First-principles data

## Al4P3As [R3m]
HSE06 hybrid DFT results
average electron effective mass: 0.31 m₀

## Mg2LaTaO6 [R-3], +3% uniaxial strain along [11-20], other dimensions held
GGA-PBEsol results
average electron effective mass: 0.86 m₀

## ZrO2 [P4_2/nmc], +1.5% shear strain between [100] and [001]
GGA-PBEsol results
average electron effective mass: 0.75 m₀

## orthorhombic BeSiN2 [Pna2_1], -1.5% biaxial strain in the (010) plane, other dimensions held
TASK results
average electron effective mass: 0.45 m₀

## In2Si2O7 [P2_1/m]
r²SCAN+D4 results
average electron effective mass: 0.35 m₀

## lithium niobate-type MgTiO3
r2SCAN meta-GGA results
remark: doubtful
average electron effective mass: 1.93 m₀

## SnBr2I2 [C2/c], at 2 GPa
r²SCAN+D3(BJ) results
average electron effective mass: 1.36 m₀

## YBiO4 [I41/amd], on the lattice of YVO4
MGGAC results
average electron effective mass: 0.31 m₀

## NaNbO3 [Pm-3m]
PBEsol+U results
remark: doubtful
average electron effective mass: 0.38 m₀

## KInP2S7 [C2], at 2 GPa
DFT-LDA results
average electron effective mass: 0.91 m₀

## GeH4 [I-43m]
SCAN+rVV10 results
average electron effective mass: 5.22 m₀

## BaSnF6 [Fm-3m]
r2SCAN meta-GGA results
average electron effective mass: 0.74 m₀

## Mg2PN3 [Cmc21], +2.4% biaxial strain in the (100) plane
HSE06 hybrid DFT results
average electron effective mass: 0.38 m₀

## Cs4RbAuO2Se [P4/mmm]
AM05 results
average electron effective mass: 0.48 m₀

## Au3AsS4 [Pmn2_1]
GGA-PBEsol results
remark: doubtful: the gap is so narrow that the bands may be inverted
average electron effective mass: 0.60 m₀

## chalcopyrite CuGaS2, -3% uniaxial strain along [110]
r2SCAN meta-GGA results
average electron effective mass: 0.17 m₀
measured: unstrained CuGaS2 (I-42d): electron mass = 0.13 m_e (phase-shift-difference)

## Cs5AuO2Te [P4/mmm], +0.75% uniaxial strain along [001]
SCAN+rVV10 results
average electron effective mass: 1.01 m₀

## LiVTe2 [P63/mmc]
HSE06 hybrid DFT results
average electron effective mass: 0.58 m₀

## Rb2CdGeSe4 [I-4]
HSE06 hybrid DFT results
average electron effective mass: 0.31 m₀

## KNaCdSnS4 [I-4]
DFT-LDA results
average electron effective mass: 0.28 m₀

## Mg2CdHgSeTe3 [Pm]
AM05 results
average electron effective mass: 0.11 m₀

## CO2 [Pbcn]
rVV10 results
average electron effective mass: 0.71 m₀

## Zn4SSe2Te [Pmm2], at 2 GPa
GGA-PBEsol results
average electron effective mass: 0.11 m₀

## Ta3N5 [Cmcm], -1.5% uniaxial strain along [001]
GGA-PBEsol results
average electron effective mass: 0.40 m₀